Within DD-r2SCAN, the Ni interstitial (Niᵢ) in 4H-SiC [P6₃mc, hexagonal] (net spin 2 μB at charge +2 and 1 μB at charge +1, in a metastable form at charge +1) (remark: such barriers missed their lab check, and real ones can be far lower) is found to have a classical barrier for hole capture at charge state +1 (configuration-coordinate diagram) of 0.01 eV and a Marcus barrier for hole capture in charge state +1 of 0.02 eV.
Within HISS, Pb on Hf's site in monoclinic HfO2 [P21/c] (net spin 1 μB at charge -1 and 0 μB at charge -2) (remark: one charge is never the lowest (negative U); such barriers missed their lab check, and real ones can be far lower) is found to have a classical activation energy for electron capture at charge -1, from the CC diagram of 0.65 eV and an electron capture barrier from Marcus theory (initial charge state -1) of 0.65 eV.
Within DFT-r2SCAN, N incorporated on the O sublattice (NO) in quartz (SiO₂) [P3₂21, trigonal] (net spin 1 μB at charge 0 and 0 μB at charge -1) (remark: from an extrapolated curve; such barriers missed their lab check, and real ones can be far lower) is found to have a classical barrier for hole capture at charge state -1 (configuration-coordinate diagram) of 0.72 eV.
Within DD-r2SCAN, the Ti interstitial (Tiᵢ) in beta-Si₃N₄ [P6₃/m, hexagonal] (net spin 2 μB at charge 0 and 1 μB at charge -1, in a metastable form at charge -1) (remark: one charge is never the lowest (negative U); such barriers missed their lab check, and real ones can be far lower) is found to have a classical activation energy for electron capture at charge 0, from the CC diagram of 0.00 eV and an electron capture barrier from Marcus theory (initial charge state 0) of 0.00 eV.